Simulation summary

formula, symmetry, system, functional, remark, result
Hf3TaRh2, P4/mmm, -, LDA, -, density of electronic states g(E) within roughly 0.2 eV on either side of the Fermi level 0.672 states/eV per atom
ZrNb2CN2, P-3m1, "(10-10) slab, 8.2 Å slab", r²SCAN, -, density of electronic states g(E) within roughly 0.2 eV on either side of the Fermi level 0.319 states/eV per atom
TiPt7, I4/mmm, -, GGA-PBEsol, -, density of electronic states g(E) within roughly 0.2 eV on either side of the Fermi level 0.875 states/eV per atom; polycrystalline shear modulus in the Voigt-Reuss-Hill approximation 94.83 GPa; Hill-averaged Young's modulus 255.2 GPa; single-crystal elastic constant C11 364.3 GPa; single-crystal elastic constant C12 242.6 GPa; single-crystal elastic constant C13 222.3 GPa
Ti4Nb2Mo, -, "(001) film, about 12 Å thick ({11-20} on the underlying hexagonal axes), with Ta for the outermost Nb", LDA, -, density of electronic states g(E) within roughly 0.2 eV on either side of the Fermi level 1.438 states/eV per atom
TiV2, I4/mmm, "(110) slab, 8.6 Å slab", GGA-PBEsol, -, density of electronic states g(E) within roughly 0.2 eV on either side of the Fermi level 1.585 states/eV per atom
Nb2CSSe, P3m1, "atomically thin sheet, thickness of 2 layers", LDA, -, density of electronic states g(E) within roughly 0.2 eV on either side of the Fermi level 0.238 states/eV per atom
BaCu2Si, P63/mmc, "(11-20) slab, 10.3 Å slab", SG4, doubtful, density of electronic states g(E) within roughly 0.2 eV on either side of the Fermi level 0.365 states/eV per atom
Zr2TiRh3, Immm, "(001) slab, 21.9 Å slab", SG4, -, density of electronic states g(E) within roughly 0.2 eV on either side of the Fermi level 0.543 states/eV per atom
CaAuGa, C2/m, "(100) slab, 7.7 Å slab", HSEsol, -, density of electronic states g(E) within roughly 0.2 eV on either side of the Fermi level 0.497 states/eV per atom
BaIr2In5, Immm, "(100) slab, 10.9 Å slab", GGA-PBEsol, -, density of electronic states g(E) within roughly 0.2 eV on either side of the Fermi level 0.534 states/eV per atom
RhAu4, I4/m, "(101) surface, 10.2 Å film", r²SCAN, doubtful, density of electronic states g(E) within roughly 0.2 eV on either side of the Fermi level 0.750 states/eV per atom
Ca2FeN2, C2/m, "(001) slab, 5.6 Å slab", HSE06, not the ground state, density of electronic states g(E) within roughly 0.2 eV on either side of the Fermi level 0.159 states/eV per atom; degree of spin polarisation around E_F 39.62 %; largest local spin magnetic moment μ_spin 2.494 Bohr magnetons
Pd3AuSb8, R-3, "(0001) slab, 7.5 Å slab", r²SCAN, -, density of electronic states g(E) within roughly 0.2 eV on either side of the Fermi level 0.589 states/eV per atom
Co2NiSi3, P-3m1, "(10-10) slab, 13.5 Å slab", HSE06, -, density of electronic states g(E) within roughly 0.2 eV on either side of the Fermi level 0.374 states/eV per atom
CoPdAu2Sn4, C2/m, "(010) slab, 6.2 Å slab", WC, -, density of electronic states g(E) within roughly 0.2 eV on either side of the Fermi level 0.568 states/eV per atom
SrMg2Pt, Cmcm, -, v2-sregTM, -, density of electronic states g(E) within roughly 0.2 eV on either side of the Fermi level 0.563 states/eV per atom
Cu2MoBr6, R-3, "atomically thin sheet, 1 ML", r2SCAN+D3(BJ), -, density of electronic states g(E) within roughly 0.2 eV on either side of the Fermi level 0.668 states/eV per atom; degree of spin polarisation around E_F 98.47 %; largest local spin magnetic moment μ_spin 2.037 Bohr magnetons
ordered Zr0.8Ti0.2C, I4/mmm, -, GGA-PBEsol, -, density of electronic states g(E) within roughly 0.2 eV on either side of the Fermi level 0.148 states/eV per atom; polycrystalline shear modulus in the Voigt-Reuss-Hill approximation 169.6 GPa; Hill-averaged Young's modulus 411.4 GPa; single-crystal elastic constant C11 459.4 GPa; single-crystal elastic constant C12 146.4 GPa; single-crystal elastic constant C13 108.6 GPa
Nb11W, Immm, "(001) surface, 14.7 Å film", HSE06, -, density of electronic states g(E) within roughly 0.2 eV on either side of the Fermi level 0.747 states/eV per atom
Sr2Ag2In, -, "(101)-oriented film, around 9 Å in thickness, indices relative to the ordered structure's axes, outermost Sr exchanged for Na", HISS, doubtful, density of electronic states g(E) within roughly 0.2 eV on either side of the Fermi level 0.538 states/eV per atom
TaW3Si8, C2/m, "(001) slab, 7.9 Å slab", GGA-PBEsol, -, density of electronic states g(E) within roughly 0.2 eV on either side of the Fermi level 0.523 states/eV per atom
Na2IrO4, C2/m, -, GGA-PBEsol, -, density of electronic states g(E) within roughly 0.2 eV on either side of the Fermi level 0.577 states/eV per atom; degree of spin polarisation around E_F 73.89 %; largest local spin magnetic moment μ_spin 0.474 Bohr magnetons
MgZnIn, -, "(11-20)-oriented film, film thickness ~9 Å", HSE06, doubtful, density of electronic states g(E) within roughly 0.2 eV on either side of the Fermi level 0.425 states/eV per atom
TiNb5, Cmmm, -, r²SCAN, -, density of electronic states g(E) within roughly 0.2 eV on either side of the Fermi level 1.461 states/eV per atom